Simulation summary

r²SCAN run on MnCoCuZn (F-43m) finished: permittivity at 633 nm (ε1) = -6.1, permittivity at 633 nm (ε2) = 16
r²SCAN run on monoclinic Pb₂Zn₃P₂O₁₄Te₂ (P2₁/c) finished: energy above hull = 0.0 meV/atom, cohesive energy = 4.43 eV/atom, density = 6.03 g/cm³, formation energy with spin-orbit coupling = -1.737 eV/atom [measured: Pb2Zn3P2O14Te2 (monoclinic): density = 6.003 g/cm³ (calculated from X-ray cell)]